Simulation summary

amorphous In-Ga oxide (In:Ga = 2:1), O atom (bonded to 3 In and 1 Ga; 3.12 Å from the defect) at an O vacancy (charge 0; the missing O was bonded to 2 In and 1 Ga; nearest metals In at 1.7 Å, In at 1.7 Å, Ga at 2.6 Å, Ga at 3.1 Å and Ga at 3.3 Å); DFT-r2SCAN (remark: such values missed their lab check; a learned potential made the glass; it may ionize in a larger cell); ¹⁷O quadrupole coupling constant (C_Q): -2.70 MHz; η (EFG): 0.80
amorphous InGaZnO4 with a low mass density of 5.24 g cm⁻³, O atom (bonded to 2 In and 1 Ga at 1.82 to 2.19 Å), defect-free, quenched sample 6; DFT-r2SCAN (remark: such values missed their lab check; a learned potential made the glass); ¹⁷O quadrupole coupling constant (C_Q): 3.54 MHz; η (EFG): 0.81
amorphous In-Zn oxide (In:Zn = 1:1), O atom (bonded to 1 In and 3 Zn; 3.84 Å from the defect) at interstitial H (charge -1; as a hydroxyl; nearest metals Zn at 2.7 Å, In at 2.7 Å, In at 2.8 Å, Zn at 2.8 Å and In at 3.0 Å); HSE06 on r2SCAN geometries (remark: such values missed their lab check; a learned potential made the glass; it may ionize in a larger cell; metals trap two of the electrons, and in HSE06 such forms are almost never as stable as charge +1; includes a lasting rearrangement of the glass); ¹⁷O quadrupole coupling constant (C_Q): -1.80 MHz
amorphous mixed oxide of indium, gallium and zinc in the atomic proportions 1:2:1, O atom (bonded to 2 In and 2 Ga at 1.84 to 2.28 Å), defect-free, quenched sample 1; DFT-r2SCAN (remark: such values missed their lab check; a learned potential made the glass); ¹⁷O quadrupole coupling constant (C_Q): -1.85 MHz; η (EFG): 0.86
amorphous In-Ga-Zn oxide (In:Ga:Zn = 4:2:3), O atom (bonded to 2 In and 1 Zn; 3.54 Å from the defect) at an O vacancy (charge +2; the missing O was bonded to 2 In, 1 Ga and 1 Zn; nearest metals Ga at 2.1 Å, In at 2.4 Å, In at 2.5 Å, Zn at 2.7 Å and In at 3.0 Å); DFT-r2SCAN (remark: such values missed their lab check; a learned potential made the glass); ¹⁷O quadrupole coupling constant (C_Q): 5.59 MHz; η (EFG): 0.38
amorphous GaZnO_x (Ga/Zn = 1/5), O atom (bonded to 4 Zn; 3.51 Å from the defect) at an O vacancy holding one H (charge +1; as H on metal; the missing O was bonded to 4 Zn; nearest metals Zn at 1.7 Å, Zn at 2.1 Å, Zn at 2.8 Å, Zn at 3.2 Å and Zn at 3.6 Å); HSE06 on r2SCAN geometries (remark: such values missed their lab check; a learned potential made the glass; includes a lasting rearrangement of the glass); ¹⁷O quadrupole coupling constant (C_Q): -2.90 MHz
amorphous mixed oxide of indium, gallium and zinc in the atomic proportions 2:1:2, O atom (bonded to 1 In, 1 Ga and 2 Zn at 1.93 to 2.11 Å), defect-free, quenched sample 3; HSE06 on r2SCAN geometries (remark: such values missed their lab check; a learned potential made the glass); ¹⁷O quadrupole coupling constant (C_Q): 2.23 MHz
amorphous GaZnO_x (Ga/Zn = 5/1), O atom (bonded to 3 Ga; 3.77 Å from the defect) at an O vacancy holding two H (charge 0; as two H on metals; the missing O was bonded to 2 Ga and 2 Zn; nearest metals Zn at 1.8 Å, Ga at 2.0 Å, Ga at 2.1 Å, Zn at 2.3 Å and Ga at 3.3 Å); LAK on r2SCAN geometries (remark: such values missed their lab check; a learned potential made the glass); ¹⁷O quadrupole coupling constant (C_Q): 4.45 MHz